Task: estimate the ωB97M-V/SMD//B3LYP-D4 result for third intermediate, aqueous hydrolysis of Si-O in Si(OH)3-OSi(OSiH3)3 (cluster model of SiO2) (3 further explicit waters, in pure water, associative path; at this point: adduct).
Answer: WBI of the Si–O bond to the leaving group 0.33, IAO net charge q(Si) of the central atom 1.88 e and intrinsic atomic orbital (IAO) charge of the departing oxygen -0.85 e

Task: estimate the r²SCAN result for polar orthorhombic (Pca21) ZrO2 with Y on 6.25% of the cation sites and H on 3.12% of the anion sites (stress-free, one quasi-random Zr30Y2O62H2 cell, single domain, axis 1 the long one and 3 along the polarization as counted from fluorite) (remark: not checked against measurements).
Answer: piezoelectric modulus e33 -1.36 C/m2, piezoelectric modulus e31 -1.69 C/m2, piezoelectric modulus e32 -1.78 C/m2, piezoelectric modulus e15 -0.25 C/m2 and piezoelectric modulus e24 0.68 C/m2

Q: What does ωB97M-V/SMD//B3LYP-D4 give for the cleavage of the Ta–O bond by H3PO4 in water for the TaO(OH)2-OTaO(OH)2 cluster model of Ta2O5 (2 further explicit waters, etchant at 1 mol/L, a path on which the metal first binds the new group) (remark: this method missed its lab check; the change with temperature is unreliable; a lower path may exist; the metal has fewer neighbors than in many solids, so may react far more easily than its film; the metal may hold too few waters; ωB97M-V's barriers on metals are below measured ones; forms with a further bridge, which can be much lower, were left out)?
A: The effective activation Gibbs energy at 80 °C (maximum rise above the lowest preceding minimum, reactants included) is 69.5 kJ mol⁻¹, the log10 of the Eyring rate constant per bond (s⁻¹) at 80 °C and 1 M etchant is 2.6, the effective activation Gibbs energy at 160 °C (maximum rise above the lowest preceding minimum, reactants included) is 69.8 kJ mol⁻¹ and the log10 of the Eyring rate constant per bond (s⁻¹) at 160 °C and 1 M etchant is 4.5.

Q: What does rev-vdW-DF2 give for outward diffusion of O at the Al/Ir-terminated IrAl(110) surface (the most weakly bound atom of an adsorbed layer of 5.9 O atoms/nm² (3 per cell), with the others left on the surface, from its most stable site up to 2.15 Å deep to that on the surface) (remark: not checked against measurements; metastable, as a structure with another adatom moved lies lower; rough, as the saddle is mainly a motion of other atoms; the saddle leads to a state with another adatom moved)?
A: The zero-point vibrational energy (ZPVE) correction to the barrier height is -0.02 eV.

Task: estimate the HSE06 on r2SCAN geometries result for a Ga atom (bonded to 4 O; 3.62 Å from the defect) at interstitial H (charge -1; as H on metal; nearest metals Zn at 1.7 Å, Ga at 1.7 Å, Zn at 2.7 Å, Zn at 3.0 Å and Zn at 3.1 Å) in Ga-Zn-O in the amorphous phase (Ga:Zn at. ratio 1:2) (remark: such values missed their lab check; a learned potential made the glass; usually not the lowest form at this charge).
Answer: gallium-71 quadrupolar coupling C_Q 15.0 MHz

Q: What does PBEsol ΔSCF on HSE06 geometries give for an Al atom (bonded to 4 N at 1.88 to 1.91 Å; 4.5 Å from the defect's centre; 5.8 Å into the Al0.25Ga0.75N from the interface at the metal face (0001) of Al0.25Ga0.75N) at interstitial H (charge +1; 3.9 Å into the Al0.25Ga0.75N from the interface at the metal face (0001) of Al0.25Ga0.75N) in a stack of Si3N4 on the polar faces of Al0.25Ga0.75N (remark: atoms' shifts narrowly missed their lab check; one small model of the interface; the frozen core made Al's shifts 12% off in test molecules)?
A: The Al 2p binding energy shift with respect to the same atom without the defect is 0.25 eV, the ΔE_B^initial(Al 2p) vs. the same atom without the defect is 0.24 eV and the final-state relaxation contribution to the Al 2p BE shift vs. the same atom with no defect is 0.01 eV.

Q: What does r²SCAN give for a vanadium-on-aluminum substitution in Al1 Ru1 (Pm-3m) (remark: not checked against measurements)?
A: The dissolution energy of V with elemental bulk V and Al as reference states is -0.15 eV.

Q: What does PBEsol on rescaled r2SCAN geometries give for one Br atom captured by the W monovacancy in C1 W1 (P-6m2) (Br next to 6 C and 2 W) (remark: not checked against measurements; the small cell strains the interstitial, raising its energy)?
A: The interstitial Br–vacancy binding energy without zero-point correction (positive = attractive) is 8.18 eV and the Br–vacancy binding energy (relative to interstitial Br, positive for attraction, with r2SCAN ZPE correction) is 8.21 eV.

Task: estimate the DD-PBE0 on r2SCAN geometries result for an added iridium atom in amorphous SiO2 of normal density made by bond switching (mean over cells' lowest sites) (remark: not checked against measurements; the glass is a bond-switching model).
Answer: (3+/2+) triple donor level above the valence band 1.31 eV, (2+/+) double donor level above the valence band 4.27 eV, (+/0) donor level above the valence band 5.23 eV and (0/−) acceptor level above the valence band 7.42 eV

Q: What does r²SCAN give for Mn on Ga's site next to S on N's site in wurtzite GaN (P63mc) (net spin 3 μB at charge +2 and 4 μB at charge +1) (remark: the pair isn't bound at some charges; such energies were too low in their lab check)?
A: The vertical emission energy for radiative electron capture at charge state +2 is 1.56 eV and the vertical excitation energy from the VBM to the defect level, initial charge state +2 is 0.81 eV.

Task: estimate the LAK on r2SCAN geometries result for a Zn atom (neighbours O at 1.95, 1.97, 2.08 and 2.11 Å; nearest metal Zn at 2.77 Å; 2.52 Å from the defect) at an O vacancy holding one H (charge 0; as H on metal; the missing O was bonded to 1 Ga and 3 Zn; nearest metals Zn at 1.5 Å, Ga at 2.0 Å, Zn at 2.5 Å, Ga at 3.1 Å and Zn at 3.1 Å) in amorphous In-Ga-Zn oxide (In:Ga:Zn = 1:3:6) (remark: not checked against measurements; a learned potential made the glass; the isotropic part lacks core polarization; this form is never the stable one in HSE06).
Answer: a_iso(⁶⁷Zn) 10.1 MHz, smallest-magnitude principal value of the ⁶⁷Zn hyperfine tensor 8.6 MHz, principal value of A(⁶⁷Zn) with the second-largest magnitude 9.1 MHz and largest-magnitude principal value of the ⁶⁷Zn hyperfine tensor 12.7 MHz

Q: What does RPBE//rev-vdW-DF2 give for H loss from adsorbed (CH3)2NNH2 to give CH3N(CH2)NH2* and H* on Mo(110) after preadsorption of 2.3 C5H5 per nm² (1.75 nm² cell) (remark: the reactant is unbound in this method, so this means little)?
A: The E_a from the adsorbed reactant is 0.69 eV.

Q: What does HSE06 + one-dimensional multiphonon theory give for a chromium-on-germanium substitution (Cr_Ge) in rutile GeO2 (P42/mnm) (net spin 2 μB at charge 0 and 3 μB at charge -1) (remark: other routes probably dominate; such values missed their lab check badly, and real capture can be far faster)?
A: The hole trapping cross-section at 300 K, direct multiphonon mechanism, trap charge -1 before capture is 2.5e-15 cm², the hole trapping cross-section at 150 K, direct multiphonon mechanism, trap charge -1 before capture is 4.4e-15 cm², the hole trapping cross-section at 450 K, direct multiphonon mechanism, trap charge -1 before capture is 2.2e-15 cm², the C_p (300 K, direct multiphonon capture, defect charge q = -1 before capture) is 2.6e-08 cm³/s and the E_a of the hole-capture cross-section σ_p(T) around 300 K (initial charge state q = -1) is -0.01 eV.

Q: What does collision theory for hard spheres 5 Å across give for the oxidative addition RuH2(PF3)3(g) + SiH4(g) → RuH3(SiH3)(PF3)3(g) (remark: not checked against measurements; no saddle was found, and the real rate may be far lower; one step's saddle wasn't found in DFT; may be far slower at low pressure)?
A: The base-10 logarithm of an upper limit to the limiting high-pressure rate constant k_∞ in cm³ molecule⁻¹ s⁻¹ at 100 °C is -9.4, the base-10 logarithm of an upper limit to the limiting high-pressure rate constant k_∞ in cm³ molecule⁻¹ s⁻¹ at 200 °C is -9.3, the base-10 logarithm of an upper limit to the limiting high-pressure rate constant k_∞ in cm³ molecule⁻¹ s⁻¹ at 300 °C is -9.3 and the base-10 logarithm of an upper limit to the limiting high-pressure rate constant k_∞ in cm³ molecule⁻¹ s⁻¹ at 400 °C is -9.3.

Q: What does transition-state theory on PBEsol with r2SCAN+rVV10's prefactor give for an isolated Ir adatom at the B-type step (triangular microfacet) on Os(0001) (remark: the same calculation in r2SCAN+rVV10 missed its lab check on barriers)?
A: The hop frequency per pathway on the terrace at 25 °C is 1.4 s⁻¹, the hop frequency per pathway on the terrace at 100 °C is 420 s⁻¹, the hop frequency per pathway on the terrace at 250 °C is 280000 s⁻¹ and the hop frequency per pathway on the terrace at 400 °C is 1e+07 s⁻¹.

Task: estimate the PBEsol on HSE06 geometries result for Ga on Hf's site next to La on Hf's site in HfZrO4 (Pc) (polar orthorhombic phase, Hf and Zr in alternate (001) planes, charge -1, spin 1/2, about C1 symmetry, nucleus: Ga with 4 O at 1.88 to 1.93 Å, part of the defect, 2.81 Å from the atom with the most spin) (remark: this charge is never the stable one; the isotropic part lacks core polarization).
Answer: isotropic hf interaction constant a of ⁶⁹Ga -33.1 MHz and axial hyperfine coupling constant b of ⁶⁹Ga (with A∥ = a + 2b) -0.39 MHz

Q: What does PBE0-D3(BJ)//ωB97X-D3(BJ) give for the gas-phase dissociative ionization e⁻ + ZrH(iPr)3 → ZrH(iPr)2 + iPr⁺ + 2 e⁻ (remark: not checked against measurements)?
A: The thermochemical reaction threshold ΔE(0 K) is 10.03 eV.

Q: What does RPBE give for W in the Σ5 (001) twist grain boundary of FCC Ir (one solute atom per 0.74 nm²) (remark: only its sign in r2SCAN was checked against measurements)?
A: The Rice-Wang ΔW_sep per solute, most favorable free-surface site on either side of the fracture (< 0 embrittling) is -0.14 eV.

Task: estimate the HISS result for a hafnium–oxygen divacancy (Vac_Hf–Vac_O) in monoclinic HfO2 (P21/c) (on the O site with 3 Hf neighbours at a mean 2.08 Å, net spin 1 μB at charge +1 and 0 μB at charge 0) (remark: such values missed their lab check).
Answer: Franck–Condon shift d_FC in charge state +1, from the geometry of charge state 0 1.75 eV, electron–phonon coupling strength (Huang–Rhys factor) in charge state +1, from the geometry of charge state 0 70, energy of the effective phonon mode at charge +1, 1D configuration coordinate for the +1/0 transition 22 meV, Franck–Condon shift d_FC in charge state 0, from the geometry of charge state +1 1.74 eV, electron–phonon coupling strength (Huang–Rhys factor) in charge state 0, from the geometry of charge state +1 55 and energy of the effective phonon mode at charge 0, 1D configuration coordinate for the +1/0 transition 28 meV

Q: What does PBEsol on HSE06 geometries give for a defect pair of a hafnium-on-gallium substitution and a gallium vacancy defect (Hf_Ga–Vac_Ga) in β-Ga2O3 (charge 0, spin 1, on the Ga site with 4 O at a mean 1.84 Å and the Ga site with 4 O at a mean 1.84 Å, about C2h symmetry, nucleus: Ga with 4 O at 1.83 to 1.88 Å, 3.28 Å from the atom with the most spin, mean of 4 alike) (remark: the isotropic part lacks core polarization)?
A: The isotropic hf interaction constant a of ⁶⁹Ga is -2.46 MHz and the axial hyperfine coupling constant b of ⁶⁹Ga (with A∥ = a + 2b) is 0.19 MHz.

Q: What does HSE06 on r2SCAN geometries give for an O atom (bonded to 3 Ga at 1.85 to 2.08 Å) in amorphous oxide with a metal composition of In:Ga:Zn = 1:4:1 (defect-free, quenched sample 6) (remark: such values missed their lab check; a learned potential made the glass)?
A: The C_Q (e²qQ/h) of ¹⁷O is 5.59 MHz.

Q: What does r2SCAN+rVV10 give for the reaction N-H* + GaMe3 → N-GaMe2* + CH4 (first ligand exchange) on α-cristobalite SiO2(101) with 4.9 NH2 per nm² (1.63 nm² cell) (remark: not checked against measurements; the surface is metastable, as it has a lower form)?
A: The E_ads before reaction (negative = bound) is -1.12 eV, the E(separated products) − E(separated reactants) is -1.15 eV, the E_rxn at the preferred site among those considered (non-interacting reactants to non-interacting products) is -1.42 eV, the ΔE (separated reactants → adsorbed products, before desorption) is -1.37 eV and the desorption energy of the gaseous byproduct is 0.22 eV.

Q: What does harmonic transition-state theory on rev-vdW-DF2 give for PF_ads → F_ads + P_ads on Mo/Si-terminated tetragonal MoSi2(110) (remark: this method missed its lab check on barriers; the saddle is mainly another motion than the bond's breaking)?
A: The log10 k_f(200 °C) in s⁻¹ is 10.4, the log10 k_f(300 °C) in s⁻¹ is 10.8, the log10 k_f(400 °C) in s⁻¹ is 11.0 and the log10 k_b (s⁻¹ per site, unit coverages) at 300 °C is -0.8.

Q: What does r2SCAN + T-matrix and Boltzmann transport give for an iron-on-silicon substitution (Fe_Si) in 4H-SiC (P63mc) (4H polytype, hexagonal (h) Si site, charge +2, 2 unpaired electrons, no free-carrier scattering, 1e20 defects/cm³) (remark: this method missed its lab check on dopants that give free carriers; the defect's scattering is probably a little low; leaves out scattering by the defect's spin or reorientation)?
A: The mean defect scattering rate of 2 THz phonons is 0.20 ns⁻¹, the mean defect scattering rate of 3 THz phonons is 1.1 ns⁻¹, the mean defect scattering rate of 4 THz phonons is 4.1 ns⁻¹, the mean defect scattering rate of 6 THz phonons is 84 ns⁻¹, the mean defect scattering rate of 8 THz phonons is 130 ns⁻¹ and the mean defect scattering rate of 12 THz phonons is 97 ns⁻¹.